Task: estimate the PET-OMat-S (machine-learned potential) result for a Sn atom occupying a Si lattice site (site 2 of 2) in trigonal Pd2Si (P31m) (substituted fraction x = 1/9).
Answer: substitution energy 0.5 eV

Task: estimate the HSE06 result for Ir substituting for Pt in Ca2RhPt3 (R-3m) (1 in 12).
Answer: substitution energy 0.7 eV